compound & space group & case & method & remark & volume [Å³ per atom] \\
\hline
AsSb$_3$Se$_3$ & R3m & -2.4% uniaxial strain along [1-100] & PBE+D3(BJ) & - & 28 \\
Mo₃ReS₈ & Imm2, No. 44 & -1.2% uniaxial strain along [100] & GFN1-xTB (tight binding) & doubtful: it relaxed to a cell whose proportions differ from the given one's by over 8% & 18 \\